Computed values

At the HSE06 level, O interstitial near SiO2 on polar-face 4H-SiC (0.6 Å into the amorphous SiO2 from interface 2, the C face, (000-1), of 4H-SiC against SiO2, bonded to 2 Si at charge 0, bonded to 2 Si at charge -2) (remark: one site in one model; a metastable level; includes a wider rearrangement of the stack; its rebonding leaves an atom further out short of a bond; the defect moves or rebonds away from this site; not converged with the cell's size; this method missed its lab check) shows a -1/-2 CTL referenced to the 4H-SiC VBM of 2.52 eV, an ε(-1/-2) relative to the conduction band minimum of 4H-SiC, measured downward of 0.61 eV, a thermodynamic charge-state transition energy (-1/-2) measured from the valence band top of amorphous SiO2 of 4.75 eV and a conduction band minimum of amorphous SiO2 minus the (-1/-2) charge transition level of 2.72 eV.